| Formula | Case | Theory | Remark | Adsorption energy of the reactant before it reacts (negative values mean binding) [eV] | Reaction energy from separated reactants to separated products [eV] | Reaction energy ΔE, separated reactants → adsorbed products (before desorption) [eV] | Desorption energy of the gaseous product [eV] |
|---|---|---|---|---|---|---|---|
| α-cristobalite SiO2(101) with 4.9 single silanols per nm² | reaction O-Cu(dmap)* + H2O → O-Cu(OH)* + Hdmap (co-reactant's ligand exchange; following O-H* + Cu(dmap)2 → O-Cu(dmap)* + Hdmap; the grafted Cu is bonded to one O and one OH of the surface; dmap = 1-dimethylamino-2-propoxo), 1.63 nm² cell | RPBE//r2SCAN+rVV10 | not checked against measurements; the reference surface relaxed to a lower form | -0.38 | 0.58 | 0.04 | 0.54 |